Computed values

At the HSE06 hybrid DFT level, Sn on Si's site next to interstitial F in diamond cubic Si in Fd-3m (charge 0, spin 1/2, about Cs symmetry, nucleus: Si with 3 Si at 2.33 to 2.34 Å and 1 Sn at 2.51 Å, 2.51 Å from the atom with the most spin, mean of 2 alike) (remark: this charge is never the stable one; probably depends on the cell's size; the isotropic part lacks core polarization) shows a principal ²⁹Si hyperfine value (smallest in size) of -35.4 MHz, a principal ²⁹Si hyperfine value (middle in size) of -36.1 MHz and a principal ²⁹Si hyperfine value (largest in size) of -44.3 MHz.